Computed values

With PBEsol+D3(BJ), we obtain for LiCaH₃ (space group Pm-3m, cubic) an electron band mass of 0.46 m_e.

Calculations on AuCu (space group Pm-3m, cubic) ((001) in-plane biaxial strain of -1.2%) with PBEsol yield a density of states within about 0.2 eV of the Fermi energy of 0.303 states/eV per atom, a mean carrier speed at the Fermi energy of 10.78 10⁵ m/s and a ⟨σ∥⟩ (tension positive) of 0.950 GPa.

With rSCAN, we obtain for BaPbTaNbO6 (space group F-43m) a density of states within about 0.2 eV of the Fermi energy of 0.329 states/eV per atom.

With MACE-MPA-0 (machine-learned potential), we obtain for Zr₂V₂CN₃ (space group Cmmm, orthorhombic) a volume of 10.8 Å^3/atom.

With rev-vdW-DF2, we obtain for HfMo₃S₆Te₂ (space group P3m1, trigonal) a density of states within about 0.4 eV of the Fermi energy of 0.198 states/eV per atom.

With Hartree-Fock, we obtain for NaCuIn2Se4 (space group Ama2) (remark: doubtful: it includes the strain energy of another functional's geometry) a total energy with respect to the I-42m-ordered phase of 55.19 meV/atom.

Calculations on NbMoTi₂O₈ (space group C222, orthorhombic) with PBEsol yield a volume of 12.0 Å^3/atom.

Calculations on HgScAlSe₂Te₂ (space group C2, monoclinic) with r2SCAN yield an a-axis length of 8.391 Å, a lattice parameter b of 12.03 Å, a cell length c of 6.054 Å, a mass density of 5.163 g/cc, a mean NN distance of 2.546 Å and a conventional-cell β of 133.8 °.